compound  space group  system  method  remark  formation enthalpy [eV]
CuInGeSe4  I-4  neutral Cu-on-In antisite, 35-atom cell, from the pure elements  LDA  doubtful: it includes the strain energy of another functional's geometry  2.23
W2MoSi6  C222, orthorhombic  neutral Si antisite on the W site (SiW), supercell size: 36 atoms, reference: pure elements  PET-MAD-S 1.6 (machine-learned potential)  -  4.38